Simulation summary

ionizing electron–SbO(OH)2 collision in the gas phase that yields the SbO(OH) cation, a neutral OH fragment and 2 free electrons | ωB97M-V//ωB97X-D3(BJ) (remark: not checked against measurements) | 0 K thermochemical threshold energy: 11.62 eV
electron-induced dipolar dissociation of gaseous HfCl3(NiPr2) into Cl⁻ and rearranged HfCl2(NiPr2)⁺ | PBE0-D3(BJ)//ωB97X-D3(BJ) (remark: not checked against measurements) | 0 K thermochemical threshold energy: 7.87 eV
gas-phase dissociative electron attachment e⁻ + ZnH(SMe) → ZnH⁻ + SMe | r2SCAN-D4//ωB97X-D3(BJ) (remark: not checked against measurements) | 0 K thermochemical threshold energy: 2.52 eV
the gas-phase dissociative ionization e⁻ + GeH3(OH) → GeH3 + OH⁺ + 2 e⁻ | B2GP-PLYP-D3(BJ)//ωB97X-D3(BJ) (remark: not checked against measurements) | 0 K thermochemical threshold energy: 17.17 eV
gas-phase dissociative ionization e⁻ + GeMeI → GeI⁺ + CH3 + 2 e⁻ | PBE0-D3(BJ)//ωB97X-D3(BJ) (remark: not checked against measurements) | 0 K thermochemical threshold energy: 9.82 eV
the gas-phase dissociative electron attachment e⁻ + ZrClBr2 → ZrBr2⁻ + Cl | PBE0-D3(BJ)//ωB97X-D3(BJ) (remark: not checked against measurements; a ground state's spin is unsure) | 0 K thermochemical threshold energy: 3.85 eV
the gas-phase dissociative electron attachment e⁻ + AsOI2 → AsI2 + O⁻ | CCSD(T)//ωB97X-D3(BJ) (remark: not checked against measurements) | 0 K thermochemical threshold energy: 2.08 eV
reaction CFClBrI(g) + e⁻ → CFClI⁺(g) + Br(g) + 2e⁻ | PBE0-D3(BJ)//ωB97X-D3(BJ) | 0 K thermochemical threshold energy: 10.33 eV
the gas-phase dissociative ionization e⁻ + Rh(C2H4)(CO) → Rh(CO) + C2H4⁺ + 2 e⁻ | PBE0-D3(BJ)//ωB97X-D3(BJ) (remark: not checked against measurements) | 0 K thermochemical threshold energy: 11.68 eV
gas-phase dissociative ionization e⁻ + Ta(OMe)3 → Ta(OMe)2 + OCH3⁺ (rearranged) + 2 e⁻ | B2GP-PLYP-D3(BJ)//ωB97X-D3(BJ) (remark: not checked against measurements; a ground state's spin is unsure) | 0 K thermochemical threshold energy: 12.04 eV
electron-induced dipolar dissociation of gaseous Ta(CF3)F4 into F⁻ and rearranged Ta(CF3)F3⁺ | PBE0-D3(BJ)//ωB97X-D3(BJ) (remark: not checked against measurements) | 0 K thermochemical threshold energy: 9.41 eV
the gas-phase dissociative ionization e⁻ + Si3Cl8 → SiCl3SiCl2SiCl2⁺ (rearranged) + Cl + 2 e⁻, parent molecule: octachlorotrisilane | B2GP-PLYP-D3(BJ)//ωB97X-D3(BJ) (remark: not checked against measurements) | 0 K thermochemical threshold energy: 11.44 eV
gas-phase dissociative electron attachment e⁻ + BMe2(OSiMe3) → BMe2⁻ + OSiMe3 | PBE0-D3(BJ)//ωB97X-D3(BJ) (remark: not checked against measurements) | 0 K thermochemical threshold energy: 6.32 eV
gas-phase dissociative electron attachment e⁻ + SnMeF → SnF + CH3⁻ | PBE0-D3(BJ)//ωB97X-D3(BJ) (remark: not checked against measurements) | 0 K thermochemical threshold energy: 2.44 eV
gas-phase reaction e + LaI3 → LaI2 + I⁺ + 2e | r2SCAN-D4//ωB97X-D3(BJ) (remark: not checked against measurements; includes a large, rough spin-orbit shift) | 0 K thermochemical threshold energy: 14.24 eV
the gas-phase dissociative electron attachment e⁻ + SiF3(NH2) → SiF3⁻ + NH2 | r2SCAN-D4//ωB97X-D3(BJ) (remark: not checked against measurements) | 0 K thermochemical threshold energy: 2.64 eV